Simulation summary

W8C7 in #187 was studied in r²SCAN, where its enthalpy of formation equals 0.01 eV atom⁻¹.
Within r²SCAN, Pd6Sn2B in #225 is found to have an enthalpy of formation of -0.41 eV atom⁻¹.
Tl2Sc3Zr2N4 in #164 was studied in r²SCAN, where its enthalpy of formation equals -1.50 eV atom⁻¹.
Within r²SCAN, BaSr3Te2Se2 in #160 is found to have an enthalpy of formation of -2.20 eV atom⁻¹.
Co2GeAs3 in #4 was studied in r²SCAN, where its enthalpy of formation equals -0.20 eV atom⁻¹.
Ca16La7ZnSb8O48 in P1 was studied in r2SCANh, where its enthalpy of formation equals -2.77 eV atom⁻¹.
Within r²SCAN, Hf3GaC2 in #166 is found to have an enthalpy of formation of -0.94 eV atom⁻¹.
Na6O(SeO4)2 in Fm-3m was studied in r²SCAN, where its enthalpy of formation equals -1.48 eV atom⁻¹.